DFT results

| formula | symmetry | system | theory | remark | result |
|---|---|---|---|---|---|
| Mn2AlGaGe2 | Imma | - | PBEsol+SOC | - | average DOS within approximately ±0.4 eV of the Fermi level 0.539 states/eV per atom; maximum site-projected spin moment 2.161 Bohr magnetons; magnitude of the largest atomic orbital magnetic moment 0.024 Bohr magnetons |
| orthorhombic TiTa2Ge6 | C222 | - | r2SCAN | - | average DOS within approximately ±0.4 eV of the Fermi level 0.289 states/eV per atom |
| triclinic NbReS4 | P-1 | Bi incorporated on the Nb sublattice, substituted fraction x = 1/6 | rev-vdW-DF2 | - | average DOS within approximately ±0.4 eV of the Fermi level 0.333 states/eV per atom |
| monoclinic HfTi5C3 | C2/m | neutral vacant C site (site 2 of 4), 36-atom host supercell | HSE06 | - | average DOS within approximately ±0.4 eV of the Fermi level 0.473 states/eV per atom |
| rhombohedral Mn3Fe4 | R3m | Ru incorporated on the Fe sublattice (site 1 of 4), 6.25% Ru doping | r2SCAN | not the ground state; doubtful: the cells may be in different spin or electronic states, so their differences needn't come from the stated change | average DOS within approximately ±0.4 eV of the Fermi level 0.810 states/eV per atom |
| trigonal Sc4Ga2CN | P-3m1 | - | vdW-DF2 | - | average DOS within approximately ±0.4 eV of the Fermi level 0.522 states/eV per atom |
| tetragonal MoGeSi | P4/mmm | Pb incorporated on the Mo sublattice (next to 8 Ge and 2 Si), substituted fraction x = 1/8 | SG4 | - | average DOS within approximately ±0.4 eV of the Fermi level 0.351 states/eV per atom |
| CoNi3Cu4 | P-4m2 | - | optB88-vdW | - | average DOS within approximately ±0.4 eV of the Fermi level 1.069 states/eV per atom; spin polarisation in the vicinity of the Fermi level -54.94 %; maximum site-projected spin moment 1.544 Bohr magnetons |
| trigonal Hf3Zr3VBi2 | P31m | - | BLYP | doubtful: the average over energy may be far from the value at the Fermi level itself, and can even change the other way | average DOS within approximately ±0.4 eV of the Fermi level 0.855 states/eV per atom |
| B2 nickel monoaluminide | Pm-3m | Mo incorporated on the Ni sublattice, substituted fraction x = 1/16 | PBEsol | - | average DOS within approximately ±0.4 eV of the Fermi level 0.486 states/eV per atom |
| hexagonal ZrWN2 | P-6 | Hf incorporated on the Zr sublattice (3-fold site), 16.7% Hf doping | r2SCAN | - | average DOS within approximately ±0.4 eV of the Fermi level 0.158 states/eV per atom |
| tetragonal MnGaGe | P4/nmm | Si incorporated on the Ge sublattice, substituted fraction x = 1/8 | r²SCAN+rVV10 | doubtful: the cells may be in different spin or electronic states, so their differences needn't come from the stated change | average DOS within approximately ±0.4 eV of the Fermi level 0.419 states/eV per atom; spin polarisation in the vicinity of the Fermi level 20.48 %; total spin moment ms of the cell 19.72 Bohr magnetons; maximum site-projected spin moment 2.861 Bohr magnetons |
| Pd9Au2Zn | P4/mmm | Ag substituting for Pd (site 2 of 4), 1 in 36 | PBEsol | - | average DOS within approximately ±0.4 eV of the Fermi level 1.023 states/eV per atom |
| MgZr6Al | P4/mmm | Sn substituting for Al, 1 in 4 | r²SCAN+SOC | - | average DOS within approximately ±0.4 eV of the Fermi level 0.892 states/eV per atom |
| orthorhombic ordered Hf0.5Zr0.5Cu3 | Pmm2 | neutral vacant Cu site (site 4 of 4), 32-atom host supercell | HSE06 | - | average DOS within approximately ±0.4 eV of the Fermi level 0.413 states/eV per atom |
| triclinic ordered Ge1.75Si1.25C | P1 | P incorporated on the C sublattice (site 1 of 4), substituted fraction x = 1/8 | HISS | - | average DOS within approximately ±0.4 eV of the Fermi level 0.104 states/eV per atom |
| tetragonal ScIrSn | P4/nmm | Zr incorporated on the Sc sublattice, substituted fraction x = 1/8 | r2SCAN | doubtful: the average over energy may be far from the value at the Fermi level itself, and can even change the other way | average DOS within approximately ±0.4 eV of the Fermi level 0.403 states/eV per atom |
| cubic ordered NbMnRuAl0.75Ga0.25 | P-43m | - | r2SCAN | - | average DOS within approximately ±0.4 eV of the Fermi level 0.628 states/eV per atom; spin polarisation in the vicinity of the Fermi level -90.22 %; maximum site-projected spin moment 1.238 Bohr magnetons |
| tetragonal SrNbIr | P4/nmm | Zr incorporated on the Nb sublattice, substituted fraction x = 1/8 | rev-vdW-DF2 | - | average DOS within approximately ±0.4 eV of the Fermi level 0.816 states/eV per atom |
| orthorhombic Sr2Au3Zn4Al | C222 | Ga incorporated on the Au sublattice (5-fold site), substituted fraction x = 1/9 | HSE06 | doubtful: the cells may differ in a second way, such as a distortion that only some of them made, so their differences needn't come from the stated change | average DOS within approximately ±0.4 eV of the Fermi level 0.378 states/eV per atom |
| monoclinic Co2Ag2Cu3 | Cm | Pd incorporated on the Ag sublattice (next to 4 Ag, 5 Co and 3 Cu), substituted fraction x = 1/10 | PBEsol | - | average DOS within approximately ±0.4 eV of the Fermi level 0.750 states/eV per atom; spin polarisation in the vicinity of the Fermi level -57.27 %; total spin moment ms of the cell 16.15 Bohr magnetons; maximum site-projected spin moment 1.673 Bohr magnetons |
| trigonal Pt3Bi4Te2 | P31m | I incorporated on the Te sublattice, substituted fraction x = 1/6 | PBEsol | - | average DOS within approximately ±0.4 eV of the Fermi level 0.448 states/eV per atom |
| BaMgAu | P-6m2 | K substituting for Ba, 1 in 8 | r²SCAN+SOC | - | average DOS within approximately ±0.4 eV of the Fermi level 0.656 states/eV per atom |
| L12 Ag3Au | - | - | optB88-vdW | - | average DOS within approximately ±0.4 eV of the Fermi level 0.258 states/eV per atom |